Calculated properties

Compound  Method  Remark  Result
a-Ge0.46Te0.05S0.49  r2SCAN  a learned potential made the glass  low-frequency dielectric constant 14.0
a-Ge0.3Te0.39Se0.05S0.26  r2SCAN with HSE06's shift  a learned potential made the glass  index of refraction at 1550 nm 3.376
a-Zr0.5Ti0.3Bi0.2O1.9  r2SCAN with HSE06's shift  a learned potential made the glass  calculated Tauc optical gap 3.87 eV; index of refraction at 633 nm 2.311
amorphous Si oxynitride with 66% N  r2SCAN with HSE06's shift  a learned potential made the glass  calculated Tauc optical gap 4.95 eV; index of refraction at 633 nm 1.874
a-Ge0.44Al0.25Zr0.2Si0.11O1.875  r2SCAN  a learned potential made the glass  low-frequency dielectric constant 9.73
a-Ti0.81W0.19O2.19  r2SCAN  a learned potential made the glass  low-frequency dielectric constant 24.1
amorphous Zr59Nb23Bi18 oxide  r2SCAN+rVV10  a learned potential made the glass  gravimetric density 5.933 g/cc; elastic modulus 110 GPa; mean cation coordination number 6.25; average bond distance 2.135 Å; ΔE_form -3.10 eV atom⁻¹
Fe0.55Al0.07Zr0.07B0.31 amorphous alloy  r2SCAN  a learned potential made the glass  gravimetric density 6.604 g/cc; average coordination number 11.7; average bond distance 2.459 Å; ΔE_form -0.107 eV atom⁻¹
a-SiYOxNy (Si:Y = 75:25, O:N = 60:40)  r2SCAN with HSE06's shift  a learned potential made the glass  calculated Tauc optical gap 4.82 eV; index of refraction at 633 nm 1.830
a-C-H-B-N (24 at.% H, 20 at.% B and 18 at.% N, balance C, mass density 3.118 g cm⁻³)  r2SCAN with HSE06's shift  a learned potential made the glass; this method failed a lab check: refractive index  index of refraction at 633 nm 2.444
a-Si0.6B0.25P0.15O1.95  r2SCAN+rVV10  a learned potential made the glass  gravimetric density 2.222 g/cc; elastic modulus 49.9 GPa; mean cation coordination number 3.76; average bond distance 1.558 Å; ΔE_form -2.74 eV atom⁻¹
a-Ti0.7Bi0.3O1.85  r2SCAN+rVV10  a learned potential made the glass  gravimetric density 5.693 g/cc; elastic modulus 90.0 GPa; mean cation coordination number 5.73; average bond distance 2.065 Å; ΔE_form -2.80 eV atom⁻¹
a-Si0.5B0.22Mg0.18Al0.1O1.66  r2SCAN  a learned potential made the glass  low-frequency dielectric constant 4.97
a-Sb0.4Te0.05Se0.55  r2SCAN+rVV10  a learned potential made the glass  gravimetric density 5.259 g/cc; elastic modulus 18.4 GPa; average coordination number 2.56; average bond distance 2.666 Å; ΔE_form -0.182 eV atom⁻¹
a-As0.05Se0.75S0.2  r2SCAN with HSE06's shift  a learned potential made the glass; this method failed a lab check: Tauc gap, between like materials  calculated Tauc optical gap 1.56 eV
a-HfAlOxNy (Hf:Al = 52:48, O:N = 50:50)  r2SCAN  a learned potential made the glass  low-frequency dielectric constant 18.8
a-Ga0.12Ge0.33As0.15S0.4  a learned potential  -  specific mass 3.874 g/cc; atom density 41.37 atoms/nm³; average coordination number 3.14
a-Al0.32La0.31Si0.25Zr0.12O1.685  r2SCAN+rVV10  a learned potential made the glass  gravimetric density 4.413 g/cc; elastic modulus 90.9 GPa; mean cation coordination number 5.33; average bond distance 2.099 Å; ΔE_form -3.41 eV atom⁻¹
a-Zn0.72W0.15Si0.13O1.43  r2SCAN+rVV10  a learned potential made the glass  gravimetric density 5.664 g/cc; elastic modulus 81.1 GPa; mean cation coordination number 4.43; average bond distance 1.921 Å; ΔE_form -1.98 eV atom⁻¹
Co0.6Fe0.26B0.14 amorphous alloy  r2SCAN  a learned potential made the glass  gravimetric density 8.181 g/cc; average coordination number 12.3; average bond distance 2.461 Å; ΔE_form 0.0409 eV atom⁻¹
amorphous Si69Y17La14 oxide  r2SCAN with HSE06's shift  a learned potential made the glass  index of refraction at 633 nm 1.659
a-Al0.51Hf0.25Zr0.24O1.745  r2SCAN  a learned potential made the glass  low-frequency dielectric constant 15.6
a-In0.11Se0.89  r2SCAN with HSE06's shift  a learned potential made the glass  index of refraction at 1550 nm 2.799
amorphous Si54Al26La20 oxide  r2SCAN  a learned potential made the glass  low-frequency dielectric constant 7.75
amorphous Sb42As11Se47  r2SCAN+rVV10  a learned potential made the glass  gravimetric density 5.312 g/cc; elastic modulus 21.2 GPa; average coordination number 2.70; average bond distance 2.658 Å; ΔE_form -0.115 eV atom⁻¹
a-Ge0.17As0.18Te0.33Se0.32  r2SCAN with HSE06's shift  a learned potential made the glass  index of refraction at 1550 nm 3.293
a-Hf0.64Lu0.3Ti0.06O1.85  r2SCAN with HSE06's shift  a learned potential made the glass  calculated Tauc optical gap 4.72 eV; index of refraction at 633 nm 2.072
W0.5Co0.07Ti0.05B0.38 amorphous alloy  r2SCAN  a learned potential made the glass  gravimetric density 14.33 g/cc; average coordination number 11.3; average bond distance 2.558 Å; ΔE_form -0.0312 eV atom⁻¹
a-Si0.5B0.45K0.05O1.7  r2SCAN+rVV10  a learned potential made the glass  gravimetric density 2.081 g/cc; elastic modulus 37.6 GPa; mean cation coordination number 3.72; average bond distance 1.661 Å; ΔE_form -2.77 eV atom⁻¹
a-Ge0.07Te0.43S0.5  r2SCAN+rVV10  a learned potential made the glass  gravimetric density 4.171 g/cc; elastic modulus 19.2 GPa; average coordination number 2.24; average bond distance 2.449 Å; ΔE_form 0.0526 eV atom⁻¹
a-Zr0.7Ti0.3O2  r2SCAN with HSE06's shift  a learned potential made the glass  calculated Tauc optical gap 4.36 eV; index of refraction at 633 nm 2.269
a-HfOxNy (O:N = 67:33)  r2SCAN+rVV10  a learned potential made the glass  gravimetric density 10.03 g/cc; elastic modulus 162 GPa; mean cation coordination number 6.12; average bond distance 2.133 Å; ΔE_form -3.03 eV atom⁻¹